First-principles data

r2SCAN + SOC run on Bi2AlNaCs2 (space group Ibam) finished: valence spin splitting = 0.00 meV, valence spin splitting coefficient α = 0.00 eV Å, conduction spin splitting = 0.00 meV, conduction spin splitting coefficient α = 0.00 eV Å
r2SCAN + SOC run on Rh2CaP2 (space group P3_221) finished: valence spin splitting = 13 meV, conduction spin splitting = 13 meV, conduction spin splitting coefficient α = 0.29 eV Å